Simulation summary

When rutile HfO2 is calculated with SevenNet-l3i5+D3(BJ) (machine-learned potential), the bulk modulus is 221 GPa. Measurements on HfO2 (PbCl2 type, Pnma) find a bulk modulus of 340 GPa. When ScIn2GaO6 in R3 (+1.5% biaxial strain in the (0001) plane) is calculated with DFT-r2SCAN, the hole mass (harmonic mean over directions) is 1.732 m_e.